Calculated properties

Q: What does PBEsol on rescaled r²SCAN geometries give for an isolated 0.57 nm thick (001) slab of tantalum phosphide (TaP) (I41md, #109) (at 300 K, transport along the less conducting in-plane <100> axis, 4 atomic planes, top and bottom surfaces differ, upper one terminated by Ta) (remark: not checked against measurements; functionals differ widely on its moments)?
A: The width-normalized ballistic conductance at ΔE_F = -0.2 eV is 5.34 G₀/nm, the width-normalized ballistic conductance at ΔE_F = -0.1 eV is 5.25 G₀/nm, the width-normalized ballistic conductance at ΔE_F = +0.1 eV is 4.29 G₀/nm and the width-normalized ballistic conductance at ΔE_F = +0.2 eV is 3.68 G₀/nm.

Task: estimate the PBEsol on rescaled r²SCAN geometries result for an isolated 1.16 nm thick (100) slab of Ir (Fm-3m, #225) (slab of 6 atomic layers, ordered N adlayer (6.7 atoms/nm²) on the top surface, 300 K, transport along [011]) (remark: not checked against measurements).
Answer: width-normalised Sharvin conductance G_Sh/W 19.4 G₀/nm, G_ballistic/A 1.31 ×10¹⁵ S/m², (G_bal/A)/(G_bal/A)_bulk 0.640, fraction of bulk conductivity at the same constant scattering time 0.421 and fraction of the adsorbate-free film's ballistic conductance along the same lattice direction 0.753

Q: What does RPBE on rescaled r²SCAN geometries give for an isolated 1.24 nm thick (111) slab of Cu (Fm-3m, #225) (d = 6 ML, current parallel to [10-1], T = 300 K) (remark: not checked against measurements)?
A: The width-normalised Sharvin conductance G_Sh/W is 18.8 G₀/nm, the G_ballistic/A is 1.14 ×10¹⁵ S/m², the (G_bal/A)/(G_bal/A)_bulk is 1.02 and the fraction of bulk conductivity at the same constant scattering time is 0.983.

Q: What does PBEsol on rescaled r²SCAN geometries give for an isolated 1.24 nm thick (111) slab of nickel silicide (NiSi2) (Fm-3m, #225) (12 atomic layers thick, terminated on each side by Si 0.78 Å above the next Ni plane before relaxation, ordered top-side Cl adsorption at 8×10¹⁴ atoms/cm², [10-1] transport at 300 K) (remark: not checked against measurements)?
A: The width-normalized ballistic conductance at ΔE_F = -0.2 eV is 8.04 G₀/nm, the width-normalized ballistic conductance at ΔE_F = -0.1 eV is 7.64 G₀/nm, the width-normalized ballistic conductance at ΔE_F = +0.1 eV is 8.19 G₀/nm and the width-normalized ballistic conductance at ΔE_F = +0.2 eV is 8.88 G₀/nm.

Q: What does RPBE on rescaled r²SCAN geometries give for an isolated 2.97 nm thick (101) slab of tungsten silicide (WSi2) (I4/mmm, #139) (30 atomic layers thick, terminated on each side by Si 0.99 Å above the next W plane before relaxation, current in the [010] direction at 300 K) (remark: not checked against measurements)?
A: The width-normalized ballistic conductance at ΔE_F = -0.2 eV is 14.9 G₀/nm, the width-normalized ballistic conductance at ΔE_F = -0.1 eV is 12.2 G₀/nm, the width-normalized ballistic conductance at ΔE_F = +0.1 eV is 8.82 G₀/nm and the width-normalized ballistic conductance at ΔE_F = +0.2 eV is 7.51 G₀/nm.

Task: estimate the r2SCAN result for an isolated 1.83 nm thick (111) slab of titanium nitride (TiN) (Fm-3m, #225) (15 atomic layers, Ti-terminated on both sides, T = 300 K, transport along [1-21]) (remark: not checked against measurements; magnetic here, unlike the bulk, perhaps spuriously).
Answer: width-normalized ballistic conductance at ΔE_F = -0.2 eV 13.8 G₀/nm, width-normalized ballistic conductance at ΔE_F = -0.1 eV 14.3 G₀/nm, width-normalized ballistic conductance at ΔE_F = +0.1 eV 15.6 G₀/nm and width-normalized ballistic conductance at ΔE_F = +0.2 eV 16.7 G₀/nm

Q: What does r2SCAN give for an isolated 0.45 nm thick (110) slab of molybdenum silicide (MoSi2) (I4/mmm, #139) (d = 2 ML, current parallel to [1-1-1], T = 300 K) (remark: not checked against measurements)?
A: The width-normalized ballistic conductance at ΔE_F = -0.2 eV is 5.93 G₀/nm, the width-normalized ballistic conductance at ΔE_F = -0.1 eV is 5.01 G₀/nm, the width-normalized ballistic conductance at ΔE_F = +0.1 eV is 3.53 G₀/nm and the width-normalized ballistic conductance at ΔE_F = +0.2 eV is 3.75 G₀/nm.

Task: estimate the PBEsol on rescaled r²SCAN geometries result for an isolated 0.48 nm thick (111) slab of Au (Fm-3m, #225) (d = 2 ML, current parallel to [1-21], T = 300 K) (remark: not checked against measurements).
Answer: width-normalised Sharvin conductance G_Sh/W 5.72 G₀/nm, G_ballistic/A 0.940 ×10¹⁵ S/m², (G_bal/A)/(G_bal/A)_bulk 1.06 and fraction of bulk conductivity at the same constant scattering time 1.06

Task: estimate the PBEsol + non-self-consistent spin-orbit coupling on rescaled r²SCAN geometries result for an isolated 0.94 nm thick (110) slab of Ta (Im-3m, #229) (d = 4 ML, current parallel to [1-1-1], T = 300 K) (remark: not checked against measurements).
Answer: width-normalized ballistic conductance at ΔE_F = -0.2 eV 18.0 G₀/nm, width-normalized ballistic conductance at ΔE_F = -0.1 eV 17.3 G₀/nm, width-normalized ballistic conductance at ΔE_F = +0.1 eV 15.1 G₀/nm and width-normalized ballistic conductance at ΔE_F = +0.2 eV 13.9 G₀/nm

Q: What does RPBE on rescaled r²SCAN geometries give for an isolated 4.98 nm thick (111) slab of Ag (Fm-3m, #225) (d = 21 ML, current parallel to [1-21], T = 300 K) (remark: not checked against measurements)?
A: The width-normalized ballistic conductance at ΔE_F = -0.2 eV is 52.2 G₀/nm, the width-normalized ballistic conductance at ΔE_F = -0.1 eV is 52.7 G₀/nm, the width-normalized ballistic conductance at ΔE_F = +0.1 eV is 53.2 G₀/nm and the width-normalized ballistic conductance at ΔE_F = +0.2 eV is 53.5 G₀/nm.

Task: estimate the PBEsol on rescaled r²SCAN geometries result for an isolated 0.69 nm thick (111) slab of Al (Fm-3m, #225) (d = 3 ML, current parallel to [1-21], T = 300 K) (remark: not checked against measurements).
Answer: width-normalized ballistic conductance at ΔE_F = -0.2 eV 10.5 G₀/nm, width-normalized ballistic conductance at ΔE_F = -0.1 eV 10.3 G₀/nm, width-normalized ballistic conductance at ΔE_F = +0.1 eV 11.7 G₀/nm and width-normalized ballistic conductance at ΔE_F = +0.2 eV 12.0 G₀/nm

Q: What does RPBE on rescaled r²SCAN geometries give for an isolated 0.63 nm thick (110) slab of intermetallic RuAl (Pm-3m, #221) (d = 3 ML, current parallel to [1-10], T = 300 K) (remark: not checked against measurements)?
A: The width-normalised Sharvin conductance G_Sh/W is 7.24 G₀/nm, the G_ballistic/A is 0.875 ×10¹⁵ S/m², the (G_bal/A)/(G_bal/A)_bulk is 0.659 and the fraction of bulk conductivity at the same constant scattering time is 0.506.

Task: estimate the r2SCAN result for an isolated 2.98 nm thick (0001) slab of tungsten carbide (WC) (P-6m2, #187) (21 atomic layers, W-terminated on both sides, T = 300 K, transport along [11-20]) (remark: not checked against measurements).
Answer: width-normalised Sharvin conductance G_Sh/W 11.7 G₀/nm, G_ballistic/A 0.305 ×10¹⁵ S/m², (G_bal/A)/(G_bal/A)_bulk 1.15 and fraction of bulk conductivity at the same constant scattering time 1.10

Q: What does PBEsol on rescaled r²SCAN geometries give for a free-standing 1.02 nm thick (100) film of Al3Sc (Pm-3m) (5 atomic layers, both faces Al-terminated, 300 K, current along [010]) (remark: not checked against measurements)?
A: The width-normalized ballistic conductance at ΔE_F = -0.2 eV is 6.83 G₀/nm, the width-normalized ballistic conductance at ΔE_F = -0.1 eV is 5.92 G₀/nm, the width-normalized ballistic conductance at ΔE_F = +0.1 eV is 8.28 G₀/nm and the width-normalized ballistic conductance at ΔE_F = +0.2 eV is 8.76 G₀/nm.

Q: What does RPBE on rescaled r²SCAN geometries give for an isolated 1.13 nm thick (111) slab of intermetallic PtAl (P213, #198) (16 atomic layers thick, inequivalent surfaces, Pt termination on top, cleaved 0.87 Å above the next Al plane, current in the [1-21] direction at 300 K) (remark: not checked against measurements)?
A: The width-normalized ballistic conductance at ΔE_F = -0.2 eV is 3.42 G₀/nm, the width-normalized ballistic conductance at ΔE_F = -0.1 eV is 3.61 G₀/nm, the width-normalized ballistic conductance at ΔE_F = +0.1 eV is 3.81 G₀/nm and the width-normalized ballistic conductance at ΔE_F = +0.2 eV is 3.33 G₀/nm.

Task: estimate the PBEsol on rescaled r²SCAN geometries result for an isolated 1.75 nm thick (0001) slab of molybdenum phosphide (MoP) (P-6m2, #187) (11 atomic layers thick, Mo-terminated top and bottom, top side covered with 5.5 ordered H adatoms per nm², current in the [1-100] direction at 300 K) (remark: not checked against measurements).
Answer: width-normalized ballistic conductance at ΔE_F = -0.2 eV 14.2 G₀/nm, width-normalized ballistic conductance at ΔE_F = -0.1 eV 13.0 G₀/nm, width-normalized ballistic conductance at ΔE_F = +0.1 eV 13.1 G₀/nm and width-normalized ballistic conductance at ΔE_F = +0.2 eV 13.2 G₀/nm

Task: estimate the PBEsol on rescaled r²SCAN geometries result for an isolated 0.65 nm thick (110) slab of zirconium nitride (ZrN) (Fm-3m, #225) (d = 4 ML, current parallel to [001], T = 300 K) (remark: not checked against measurements; functionals differ widely on its moments).
Answer: width-normalized ballistic conductance at ΔE_F = -0.2 eV 5.51 G₀/nm, width-normalized ballistic conductance at ΔE_F = -0.1 eV 4.96 G₀/nm, width-normalized ballistic conductance at ΔE_F = +0.1 eV 4.64 G₀/nm and width-normalized ballistic conductance at ΔE_F = +0.2 eV 5.86 G₀/nm

Q: What does RPBE on rescaled PBEsol geometries give for an isolated 0.9 nm thick (111) slab of Pt (Fm-3m, #225) (d = 4 ML, current parallel to [1-21], T = 300 K) (remark: not checked against measurements)?
A: The width-normalized ballistic conductance at ΔE_F = -0.2 eV is 20.0 G₀/nm, the width-normalized ballistic conductance at ΔE_F = -0.1 eV is 20.7 G₀/nm, the width-normalized ballistic conductance at ΔE_F = +0.1 eV is 17.0 G₀/nm and the width-normalized ballistic conductance at ΔE_F = +0.2 eV is 15.4 G₀/nm.

Task: estimate the RPBE on rescaled r²SCAN geometries result for an isolated 1.07 nm thick (001) slab of titanium silicide (TiSi2) (Fddd, #70) (a < b < c setting, 5 atomic planes, 300 K, I ∥ [100]) (remark: not checked against measurements; functionals differ widely on its moments).
Answer: width-normalized ballistic conductance at ΔE_F = -0.2 eV 5.98 G₀/nm, width-normalized ballistic conductance at ΔE_F = -0.1 eV 5.85 G₀/nm, width-normalized ballistic conductance at ΔE_F = +0.1 eV 8.29 G₀/nm and width-normalized ballistic conductance at ΔE_F = +0.2 eV 9.58 G₀/nm

Task: estimate the RPBE on rescaled r²SCAN geometries result for a free-standing 0.64 nm thick (110) film of IrAl (Pm-3m) (3 atomic layers, 300 K, current along [1-10]) (remark: not checked against measurements).
Answer: width-normalised Sharvin conductance G_Sh/W 7.10 G₀/nm, G_ballistic/A 0.856 ×10¹⁵ S/m², (G_bal/A)/(G_bal/A)_bulk 2.66 and fraction of bulk conductivity at the same constant scattering time 1.96

Q: What does RPBE on rescaled r²SCAN geometries give for an isolated 1.05 nm thick (110) slab of intermetallic RhAl (Pm-3m, #221) (d = 5 ML, current parallel to [1-10], T = 300 K) (remark: not checked against measurements)?
A: The width-normalised Sharvin conductance G_Sh/W is 5.27 G₀/nm, the G_ballistic/A is 0.383 ×10¹⁵ S/m², the (G_bal/A)/(G_bal/A)_bulk is 0.913 and the fraction of bulk conductivity at the same constant scattering time is 0.798.

Q: What does r2SCAN give for an isolated 2.9 nm thick (110) slab of Mo (Im-3m, #229) (d = 13 ML, current parallel to [1-1-1], T = 300 K) (remark: not checked against measurements)?
A: The width-normalized ballistic conductance at ΔE_F = -0.2 eV is 43.6 G₀/nm, the width-normalized ballistic conductance at ΔE_F = -0.1 eV is 45.3 G₀/nm, the width-normalized ballistic conductance at ΔE_F = +0.1 eV is 48.2 G₀/nm and the width-normalized ballistic conductance at ΔE_F = +0.2 eV is 51.4 G₀/nm.

Task: estimate the RPBE on rescaled r²SCAN geometries result for an isolated 1.88 nm thick (110) slab of Nb (Im-3m, #229) (d = 8 ML, current parallel to [001], T = 300 K) (remark: not checked against measurements).
Answer: width-normalized ballistic conductance at ΔE_F = -0.2 eV 44.7 G₀/nm, width-normalized ballistic conductance at ΔE_F = -0.1 eV 40.9 G₀/nm, width-normalized ballistic conductance at ΔE_F = +0.1 eV 38.5 G₀/nm and width-normalized ballistic conductance at ΔE_F = +0.2 eV 35.8 G₀/nm

Q: What does RPBE on rescaled PBEsol geometries give for an isolated 0.49 nm thick (110) slab of Co (Fm-3m, #225) (d = 4 ML, current parallel to [001], T = 300 K) (remark: not checked against measurements)?
A: The width-normalised Sharvin conductance G_Sh/W is 8.36 G₀/nm, the G_ballistic/A is 1.29 ×10¹⁵ S/m², the (G_bal/A)/(G_bal/A)_bulk is 0.785, the fraction of bulk conductivity at the same constant scattering time is 0.808 and the relative contribution of the majority spin channel to the total ballistic conductance is 38 %.

Task: estimate the r2SCAN result for an isolated 2.26 nm thick (110) slab of intermetallic CuAl2 (I4/mcm, #140) (21 atomic layers, symmetric Al termination, as-cut d_12 = 1.35 Å to the subsurface Al layer, T = 300 K, I ∥ [001]) (remark: not checked against measurements).
Answer: width-normalized ballistic conductance at ΔE_F = -0.2 eV 23.3 G₀/nm, width-normalized ballistic conductance at ΔE_F = -0.1 eV 23.9 G₀/nm, width-normalized ballistic conductance at ΔE_F = +0.1 eV 23.8 G₀/nm and width-normalized ballistic conductance at ΔE_F = +0.2 eV 24.4 G₀/nm

Task: estimate the r2SCAN result for an isolated 1.08 nm thick (0001) slab of Os (P63/mmc, #194) (d = 5 ML, current parallel to [11-20], T = 300 K) (remark: not checked against measurements).
Answer: width-normalized ballistic conductance at ΔE_F = -0.2 eV 19.5 G₀/nm, width-normalized ballistic conductance at ΔE_F = -0.1 eV 20.5 G₀/nm, width-normalized ballistic conductance at ΔE_F = +0.1 eV 22.1 G₀/nm and width-normalized ballistic conductance at ΔE_F = +0.2 eV 22.2 G₀/nm

Q: What does RPBE on rescaled r²SCAN geometries give for an isolated 0.66 nm thick (100) slab of cobalt silicide (CoSi) (P213, #198) (12 at. layers, each face Co/Si-term. and cut 0.87 Å above next Co/Si layer, ordered N(ads) on top face, 5.2 at./nm², T = 300 K, I ∥ higher-conductance in-plane <100>) (remark: not checked against measurements; functionals differ widely on its moments; very sensitive to the Fermi level)?
A: The width-normalised Sharvin conductance G_Sh/W is 2.06 G₀/nm, the G_ballistic/A is 0.239 ×10¹⁵ S/m², the (G_bal/A)/(G_bal/A)_bulk is 3.17, the fraction of bulk conductivity at the same constant scattering time is 2.40, the relative contribution of the majority spin channel to the total ballistic conductance is 43 % and the fraction of the adsorbate-free film's ballistic conductance along the same lattice direction is 0.831.

Task: estimate the PBEsol + non-self-consistent spin-orbit coupling on rescaled r²SCAN geometries result for a free-standing 1.77 nm thick (001) film of NbAs (I41md) (12 atomic layers, unlike faces with the top one Nb-terminated, with 8.3 N atoms/nm² adsorbed in an ordered layer on the top face, 300 K, current along the more conductive in-plane <100> axis) (remark: not checked against measurements).
Answer: width-normalized ballistic conductance at ΔE_F = -0.2 eV 9.79 G₀/nm, width-normalized ballistic conductance at ΔE_F = -0.1 eV 9.31 G₀/nm, width-normalized ballistic conductance at ΔE_F = +0.1 eV 5.30 G₀/nm and width-normalized ballistic conductance at ΔE_F = +0.2 eV 4.67 G₀/nm

Task: estimate the PBEsol on rescaled r²SCAN geometries result for an isolated 0.95 nm thick (100) slab of Rh (Fm-3m, #225) (d = 5 ML, current parallel to [001], T = 300 K) (remark: not checked against measurements).
Answer: width-normalised Sharvin conductance G_Sh/W 23.0 G₀/nm, G_ballistic/A 1.89 ×10¹⁵ S/m², (G_bal/A)/(G_bal/A)_bulk 0.789 and fraction of bulk conductivity at the same constant scattering time 0.591

Q: What does PBEsol on rescaled r²SCAN geometries give for an isolated 0.84 nm thick (001) slab of nickel silicide (NiSi) (Pnma, #62) (12 atomic layers thick, terminated on each side by Si 0.59 Å above the next Ni plane before relaxation, ordered top-side H adsorption at 5.9×10¹⁴ atoms/cm², [100] transport at 300 K) (remark: not checked against measurements)?
A: The width-normalised Sharvin conductance G_Sh/W is 3.89 G₀/nm, the G_ballistic/A is 0.361 ×10¹⁵ S/m², the (G_bal/A)/(G_bal/A)_bulk is 0.552 and the fraction of bulk conductivity at the same constant scattering time is 0.229.

Task: estimate the RPBE on rescaled r²SCAN geometries result for an isolated 0.43 nm thick (100) slab of molybdenum nitride (Mo2N) (I41/amd, #141) (d = 2 ML, current parallel to [010], T = 300 K) (remark: not checked against measurements).
Answer: width-normalised Sharvin conductance G_Sh/W 6.82 G₀/nm, G_ballistic/A 1.23 ×10¹⁵ S/m², (G_bal/A)/(G_bal/A)_bulk 1.34 and fraction of bulk conductivity at the same constant scattering time 1.23

Task: estimate the r²SCAN on rescaled PBEsol geometries result for an isolated 1.4 nm thick (110) slab of intermetallic CoAl (Pm-3m, #221) (d = 7 ML, current parallel to [1-10], T = 300 K) (remark: not checked against measurements).
Answer: width-normalized ballistic conductance at ΔE_F = -0.2 eV 8.21 G₀/nm, width-normalized ballistic conductance at ΔE_F = -0.1 eV 7.84 G₀/nm, width-normalized ballistic conductance at ΔE_F = +0.1 eV 6.27 G₀/nm and width-normalized ballistic conductance at ΔE_F = +0.2 eV 7.40 G₀/nm